DFT results

## cubic Be4Te3O (P-43m)
PBEsol results
isotropic shear modulus μ (Hill approximation): 46.16 GPa
aggregate Young's modulus Y (VRH): 115.6 GPa
Γ-point frequency of the computational cell's topmost phonon branch: 552.5 cm^-1
ΔH_mix relative to BeTe (F-43m) and BeO (F-43m): 382.0 meV per atom
ν (Hill average): 0.252
aggregate compressional wave velocity V_P: 5.172 km s⁻¹

## monoclinic strontium dioxide (SrO2) (C2/c)
PET-OMAD-S (machine-learned potential) results
isotropic shear modulus μ (Hill approximation): 40.33 GPa
aggregate Young's modulus Y (VRH): 102.8 GPa
ν (Hill average): 0.275
aggregate compressional wave velocity V_P: 5.375 km s⁻¹
isotropic aggregate V_S: 2.996 km s⁻¹
Debye temperature from elastic constants: 405.1 K

## tetragonal Sc2O2ClBr (P4mm)
PBEsol results
isotropic shear modulus μ (Hill approximation): 20.42 GPa
aggregate Young's modulus Y (VRH): 50.65 GPa
c11: 169.3 GPa
c12: 43.65 GPa
c13: 7.31 GPa

## tetragonal GaCuBe2Te4 (I-42m)
PET-OMat-S (machine-learned potential) results
isotropic shear modulus μ (Hill approximation): 31.21 GPa
aggregate Young's modulus Y (VRH): 78.01 GPa
c11: 79.51 GPa
c12: 37.86 GPa
c13: 37.64 GPa
c33: 82.77 GPa

## tetragonal Rh2LaB2O (I4/mmm)
MACE-MPA-0 (machine-learned potential) results
isotropic shear modulus μ (Hill approximation): 80.14 GPa
aggregate Young's modulus Y (VRH): 211.1 GPa
c11: 292.6 GPa
c12: 177.8 GPa
c13: 129.3 GPa
c33: 282.7 GPa

## tetragonal AgAuPtTi (I-4m2)
PET-MAD-S 1.6 (machine-learned potential) results
isotropic shear modulus μ (Hill approximation): 50.59 GPa
aggregate Young's modulus Y (VRH): 137.1 GPa
c11: 190.9 GPa
c12: 133.7 GPa
c13: 133.3 GPa
c33: 251.6 GPa

## tetragonal Al2Ta3 (P4/mbm)
EAM (force field) results
isotropic shear modulus μ (Hill approximation): 38.34 GPa
aggregate Young's modulus Y (VRH): 106.8 GPa
c11: 187.6 GPa
c12: 157.3 GPa
c13: 146.2 GPa
c33: 220.2 GPa

## trigonal BiVBaO6 (P312)
PET-OMAD-S (machine-learned potential) results
isotropic shear modulus μ (Hill approximation): 29.42 GPa
aggregate Young's modulus Y (VRH): 78.71 GPa
c11: 172.6 GPa
c12: 105.5 GPa
c13: 43.70 GPa
c33: 82.22 GPa

## rhombohedral MgPb3Se4 (R-3m)
PET-MAD-S 1.6 (machine-learned potential) results
isotropic shear modulus μ (Hill approximation): 24.26 GPa
aggregate Young's modulus Y (VRH): 62.89 GPa
c11: 77.06 GPa
c12: 34.22 GPa
c13: 40.18 GPa
c33: 80.55 GPa

## orthorhombic Zn2Ag4Ge (Cmmm)
PET-OMat-S (machine-learned potential) results
isotropic shear modulus μ (Hill approximation): 19.69 GPa
aggregate Young's modulus Y (VRH): 54.44 GPa
ν (Hill average): 0.383
aggregate compressional wave velocity V_P: 3.510 km s⁻¹
isotropic aggregate V_S: 1.531 km s⁻¹
Debye temperature from elastic constants: 196.7 K

## tetragonal ordered InP0.75Sb0.25 (I-42m)
GFN1-xTB (tight binding) results
isotropic shear modulus μ (Hill approximation): 17.66 GPa
aggregate Young's modulus Y (VRH): 48.44 GPa
c11: 80.01 GPa
c12: 54.80 GPa
c13: 54.86 GPa
c33: 78.08 GPa

## NaTlSeS2 (Cc)
PET-MAD-S 1.6 (machine-learned potential) results
isotropic shear modulus μ (Hill approximation): 9.43 GPa
aggregate Young's modulus Y (VRH): 24.26 GPa
Γ-point frequency of the computational cell's topmost phonon branch: 456.2 cm^-1
ν (Hill average): 0.286
aggregate compressional wave velocity V_P: 2.652 km s⁻¹
isotropic aggregate V_S: 1.451 km s⁻¹

## tetragonal GaAlPt5 (P4/mmm)
PET-OMat-S (machine-learned potential) results
isotropic shear modulus μ (Hill approximation): 62.24 GPa
aggregate Young's modulus Y (VRH): 167.5 GPa
c11: 238.1 GPa
c12: 157.9 GPa
c13: 156.0 GPa
c33: 211.2 GPa

## cubic Cu3ZrS4 (P-43m)
MACE-MPA-0 (machine-learned potential) results
isotropic shear modulus μ (Hill approximation): 21.82 GPa
aggregate Young's modulus Y (VRH): 53.58 GPa
c11: 76.93 GPa
c12: 10.76 GPa
c44: 16.41 GPa
ν (Hill average): 0.228

## monoclinic In2AlY3O9 (Cc)
PBEsol results
isotropic shear modulus μ (Hill approximation): 70.04 GPa
aggregate Young's modulus Y (VRH): 183.5 GPa
Γ-point frequency of the computational cell's topmost phonon branch: 669.1 cm^-1
ΔH_mix relative to YInO3 (P63cm) and YAlO3 (P63cm): -6.388 meV per atom
ν (Hill average): 0.310
aggregate compressional wave velocity V_P: 6.697 km s⁻¹

## tetragonal Ag4MgCaSe8 (I-4)
HSE06 results
isotropic shear modulus μ (Hill approximation): 11.89 GPa
aggregate Young's modulus Y (VRH): 32.81 GPa
Γ-point frequency of the computational cell's topmost phonon branch: 241.8 cm^-1
ν (Hill average): 0.379
aggregate compressional wave velocity V_P: 3.290 km s⁻¹
isotropic aggregate V_S: 1.450 km s⁻¹

## orthorhombic ordered Sr0.5Ca0.5O (Pnma)
rigid-ion Morse (force field) results
isotropic shear modulus μ (Hill approximation): 32.70 GPa
aggregate Young's modulus Y (VRH): 86.52 GPa
ν (Hill average): 0.323
aggregate compressional wave velocity V_P: 5.479 km s⁻¹
isotropic aggregate V_S: 2.803 km s⁻¹
Debye temperature from elastic constants: 371.6 K

## Hf2TiSnC4 (P3m1)
PBEsol results
isotropic shear modulus μ (Hill approximation): 47.67 GPa
aggregate Young's modulus Y (VRH): 129.4 GPa
c11: 235.4 GPa
c12: 144.0 GPa
c13: 114.7 GPa

## La2Tl2SSe3 (P3m1)
PET-OMAD-S (machine-learned potential) results
isotropic shear modulus μ (Hill approximation): 8.66 GPa
aggregate Young's modulus Y (VRH): 24.16 GPa
c11: 46.22 GPa
c12: 39.80 GPa
c13: 30.03 GPa
c33: 52.13 GPa

## monoclinic Y4CaSe7 (Cm)
PET-OMat-S (machine-learned potential) results
isotropic shear modulus μ (Hill approximation): 26.22 GPa
aggregate Young's modulus Y (VRH): 68.29 GPa
ν (Hill average): 0.302
aggregate compressional wave velocity V_P: 4.322 km s⁻¹
isotropic aggregate V_S: 2.301 km s⁻¹
Debye temperature from elastic constants: 256.7 K

## Na2Mg2Si2O7 (P-31m)
PET-OMAD-S (machine-learned potential) results
isotropic shear modulus μ (Hill approximation): 62.15 GPa
aggregate Young's modulus Y (VRH): 157.8 GPa
c11: 209.2 GPa
c12: 70.72 GPa
c13: 49.47 GPa
c33: 272.2 GPa

## RbLiZrF6 (P312)
PET-MAD-S 1.6 (machine-learned potential) results
isotropic shear modulus μ (Hill approximation): 12.96 GPa
aggregate Young's modulus Y (VRH): 33.74 GPa
c11: 50.72 GPa
c12: 22.75 GPa
c13: 17.26 GPa
c33: 41.66 GPa

## tetragonal BiSrRb (P4/nmm)
PET-OMat-S (machine-learned potential) results
isotropic shear modulus μ (Hill approximation): 6.26 GPa
aggregate Young's modulus Y (VRH): 16.26 GPa
c11: 25.67 GPa
c12: 3.79 GPa
c13: 9.69 GPa
c33: 23.36 GPa

## monoclinic ordered VI0.75Br1.25 (Cm)
rVV10 results
remark: not the ground state
isotropic shear modulus μ (Hill approximation): 12.58 GPa
aggregate Young's modulus Y (VRH): 32.24 GPa
Γ-point frequency of the computational cell's topmost phonon branch: 231.1 cm^-1
maximum local spin moment: 2.696 Bohr magnetons
ΔH_mix relative to VI2 (P-3m1) and VBr2 (P-3m1): 11.50 meV per atom
ν (Hill average): 0.281

## tetragonal PtTiO4 (I4_1md)
SevenNet-l3i5 (machine-learned potential) results
isotropic shear modulus μ (Hill approximation): 72.12 GPa
aggregate Young's modulus Y (VRH): 195.4 GPa
c11: 403.4 GPa
c12: 44.43 GPa
c13: 190.2 GPa
c33: 406.0 GPa

## tetragonal K2TeBr4 (I4/mmm)
PBEsol results
isotropic shear modulus μ (Hill approximation): 5.85 GPa
aggregate Young's modulus Y (VRH): 14.91 GPa
c11: 28.17 GPa
c12: 6.51 GPa
c13: 3.95 GPa

## Sc4In3N7 (R3m)
PET-OMat-S+D3(BJ) (machine-learned potential) results
isotropic shear modulus μ (Hill approximation): 118.7 GPa
aggregate Young's modulus Y (VRH): 294.5 GPa
c11: 371.5 GPa
c12: 107.7 GPa
c13: 96.95 GPa
c33: 356.0 GPa

## trigonal CdGeTeO6 (P312)
SevenNet-l3i5+D3(BJ) (machine-learned potential) results
isotropic shear modulus μ (Hill approximation): 50.65 GPa
aggregate Young's modulus Y (VRH): 133.0 GPa
c11: 256.2 GPa
c12: 124.1 GPa
c13: 65.50 GPa
c33: 132.8 GPa

## monoclinic Ga6Cu2ZnTi3 (C2/m)
PET-OMat-S (machine-learned potential) results
isotropic shear modulus μ (Hill approximation): 61.10 GPa
aggregate Young's modulus Y (VRH): 153.9 GPa
Γ-point frequency of the computational cell's topmost phonon branch: 282.3 cm^-1
ΔH_mix relative to TiZnGa2 (P4/mmm) and TiCuGa2 (P4/mmm): -10.15 meV per atom
ν (Hill average): 0.259
aggregate compressional wave velocity V_P: 5.175 km s⁻¹

## HfTiWSi6 (P2)
PET-OMAD-S (machine-learned potential) results
isotropic shear modulus μ (Hill approximation): 114.5 GPa
aggregate Young's modulus Y (VRH): 277.7 GPa
ν (Hill average): 0.213
aggregate compressional wave velocity V_P: 6.468 km s⁻¹
isotropic aggregate V_S: 3.907 km s⁻¹
Debye temperature from elastic constants: 530.6 K

## rhombohedral PbIn2I6 (R3)
PET-MAD-S 1.6 (machine-learned potential) results
isotropic shear modulus μ (Hill approximation): 4.23 GPa
aggregate Young's modulus Y (VRH): 11.16 GPa
c11: 15.39 GPa
c12: 8.88 GPa
c13: 6.87 GPa
c33: 16.37 GPa

## Li2LaInO4 (I-42m)
MACE-MPA-0 (machine-learned potential) results
isotropic shear modulus μ (Hill approximation): 28.53 GPa
aggregate Young's modulus Y (VRH): 76.90 GPa
c11: 214.0 GPa
c12: 59.56 GPa
c13: 50.35 GPa
c33: 86.00 GPa